DFT results

Hf₂CuGa₃ [Cm] (partner: sapphire(0001)) was studied in a learned potential, on a structure that it relaxed and DFT didn't, where its interfacial adhesion work W_adh with α-alumina (0001) (MLIP energies and relaxed geometry, without DFT relaxation) equals 1.88 J m⁻² and its adhesion-to-cohesion ratio on sapphire(0001) from a machine-learned interatomic potential (structure optimised by the potential, not by DFT) equals 0.45.